First-principles data

[r²SCAN] a-InGaZnO (In:Ga:Zn = 3:2:1), In atom (bonded to 5 O; to 6 O without the defect; 2.97 Å from the defect) at an O vacancy with two H 2.1 and 4.1 Å away (charge +2; as one H on metal and a hydroxyl; the missing O was bonded to 1 In and 2 Ga; the metals nearest to the vacant site are Ga at 2.4 Å, In at 2.5 Å, Ga at 2.6 Å, In at 3.2 Å and In at 3.3 Å) (remark: such values missed their lab check, which had only other elements; a learned potential made the glass): quadrupole coupling constant C_Q of ¹¹⁵In = 181 MHz, ηQ = 0.45
[r²SCAN] Ga DB (N_3 back-bonds) with added O, Si3N4 on polar GaN, near-interface, 0.6 Å deep in GaN, interface 1, Ga-face (0001) GaN/Si3N4 (remark: one site in one model; the site was built around H, so may be tight; a lower structure may be missing; the passivant also bonds to other atoms; not checked against measurements): Eb vs. free O atom (EF = EV of GaN, positive when bound) = 3.73 eV, E_bind(O) (isolated-atom reference, exothermic positive, EF at midgap of GaN) = 6.10 eV
[r²SCAN] tetragonal Al2Cu in I4/mcm, C16-type structure, fully relaxed shear deformation in the (011)[11-1] system: true stress in shear at 1.4% strain = 0.72 GPa, true stress in shear at 3.5% strain = 1.67 GPa, true stress in shear at 5.2% strain = 2.27 GPa, true stress in shear at 6.1% strain = 2.42 GPa, true stress in shear at 7% strain = 2.53 GPa, true stress in shear at 10.5% strain = 4.17 GPa
[ωB97M-V//r²SCAN+rVV10] amorphous HfOF2, reaction Hf* + F* + HI(g) → HfI* + HF(g) at a top Hf atom (originally bonded to 6 F), 1.39 nm² cell (remark: not checked against measurements; one site of one small amorphous model): reaction energy of the ligand's uptake = 0.43 eV
[HSE] InGaZnO4 in P2/m, Li on Zn's site next to N on O's site, with its cations ordered, on the O site with 2 Ga + 2 Zn neighbours at a mean 2.03 Å, net spin 0 μB at charge 0 and 1 μB at charge -1, in a metastable form at charge 0 (remark: one charge is never the lowest (negative U); a lower electronic state was found; such values missed their lab check): structural relaxation energy of the q = 0 state from the atomic positions of the q = -1 state = 0.64 eV, SHR in charge state 0, from the geometry of charge state -1 = 16, effective phonon frequency ħΩ for charge state 0 in the 0/-1 configuration coordinate diagram = 30 meV, structural relaxation energy of the q = -1 state from the atomic positions of the q = 0 state = 0.77 eV, SHR in charge state -1, from the geometry of charge state 0 = 19, effective phonon frequency ħΩ for charge state -1 in the 0/-1 configuration coordinate diagram = 34 meV
[r²SCAN+rVV10] isolated slab with 6 metal-atom layers built from bulk antipolar Pbca HfO2 in the (100) orientation, NH3 adsorbed on both surfaces at 2 per 26 Å² each, indexed to lattice parameters 10.0, 5.2 and 5.0 Å (remark: not checked against measurements; the bare film is only metastable; sensitive to the arrangement of H): ΔIP vs. bare film (bulk VBM reference, mean of both surfaces) = -3.35 eV
[r²SCAN+rVV10] uncovered (110) surface of TiO2 in the rutile structure, etch step *OH + *OH → *O + H2O(g) (H2O forming from OH and a neighbouring OH; once the site has reacted with 2 HCl), periodic surface cell, 1.15 nm² in area (remark: not checked against measurements; a better way to the gas may need less; sensitive to the slab's thickness): energy of the desorbed gaseous product relative to its adsorbed state = 1.76 eV
[B3LYP-D4/C-PCM] 1st TS of Hf-O scission in HfO2 wet etching (etchant H3PO4, water solvent, cluster model Hf(OH)3-OHf(OH)3), no further explicit waters, etchant at 1 mol/L, a path on which the metal first binds the new group; at this point: Hf-O forms: distance between the central Hf and the leaving O = 1.980 angstrom, imag. freq. (abs. value) = 58 1/cm, interatomic distance r(Hf-O) for the developing bond = 3.114 angstrom, ∠(incoming group···central atom–leaving group) = 80 degrees
[optB88-vdW//rev-vdW-DF2] CH3OH* → CH2OH* + H* on Mo(321) precovered with 1.2 C6H6/nm², slab area 1.67 × 10⁻¹⁴ cm² per cell (remark: the same calculation in rev-vdW-DF2 missed its lab check on clean surfaces' barriers): forward barrier Ea,fwd, referenced to the adsorbed reactant = 0.74 eV, activation energy of the reverse reaction from the separately adsorbed products = 1.30 eV
[HSE06//r²SCAN+rVV10] Si(100)-(2×1) surface with every dimer terminated by one H per atom, loaded with 5.1 HF/nm², periodic surface cell, 1.18 nm² in area (remark: a rebuilt layer, which a real surface needn't reach; r2SCAN+rVV10 missed its lab check on level shifts): change in vacuum level on surface modification, aligned to the potential in the slab interior = 0.80 eV
[DD-r²SCAN] α-quartz SiO2 in P3221, vacancy of Si next to interstitial H, net spin 1 μB at charge -2 and 0 μB at charge -3, in a metastable form at charge -2 (remark: one charge is never the lowest (negative U); an unsure charge correction): (−2/−3) thermodynamic transition level above the valence band edge = 6.16 eV, (−2/−3) thermodynamic transition level below the conduction band edge = 4.42 eV
[GGA-PBEsol] polar Pca2₁ phase of HfO2 with 3.12 cat.% Be and compensating vacancies on 1.56% of O sites, (111) film, 0% biaxial strain, Hf31BeO63 SQS cell, homogeneous polarization switching with polar and spacer layers interchanged (remark: the same calculation in r2SCAN+rVV10 missed its lab check; another path to the same state is lower; real films switch at far lower fields): forward intrinsic coercive field (maximum-slope estimate from the switching path) = 15.6 MV/cm, backward intrinsic coercive field (maximum-slope estimate from the switching path) = 15.4 MV/cm
[LAK on r²SCAN geometries] Ga2O3 with an amorphous structure, O atom (bonded to 3 Ga; 2.67 Å from the defect) at an O vacancy holding one H (charge +1; as H on metal; the missing O was bonded to 3 Ga; nearest metals Ga at 2.0 Å, Ga at 2.0 Å, Ga at 2.2 Å, Ga at 3.1 Å and Ga at 3.3 Å) (remark: such values missed their lab check; a learned potential made the glass): ¹⁷O quadrupolar coupling constant C_Q = 4.29 MHz
[r²SCAN] a-InGaZnO (In:Ga:Zn = 1:2:1), O atom (bonded to 1 In, 1 Ga and 1 Zn; 2.28 Å from the defect) at an O vacancy with one H 3.9 Å away (charge -1; as H on metal; the missing O was bonded to 2 Ga and 1 Zn; the metals nearest to the vacant site are Ga at 1.3 Å, Ga at 2.1 Å, In at 2.1 Å, Ga at 3.3 Å and Ga at 3.4 Å) (remark: not checked against measurements; a learned potential made the glass; metals trap two of the electrons, and in HSE06 such forms are almost never as stable as charge +1; without the cell's charged background, about 0.2 eV higher per unit of positive charge; with the core hole its sign may differ): initial-state O 1s core-level binding energy shift relative to the O average in the defect-free film = -0.30 eV, initial-state O 1s core-level binding energy shift relative to the same atom in the defect-free structure = -0.37 eV
[HSE] an O vacancy near the interface of amorphous ZrO2 on amorphous Al2O3, 1.9 Å into the amorphous Al2O3 from interface 1, at a site bonded to 3 Al, Fermi level at the VBM of amorphous ZrO2, against O2 molecules (remark: one site in one model; not converged with the cell's size; a lower structure may be missing; not checked against measurements): defect formation energy E_f for q = +2 = -2.79 eV
[rev-vdW-DF2] cyclo[CH2CHCHCHCHCH] adsorbed on the (0001) face of Ru carrying an Cl precoverage of 5.9 per nm², slab area 1.02 × 10⁻¹⁴ cm² per cell (remark: this method missed its lab check on clean surfaces): formation energy ΔEf with respect to gaseous CH4 and H2 = 5.43 eV, change in adsorbate binding energy from the clean surface (positive = weakened, negative = strengthened) = 1.51 eV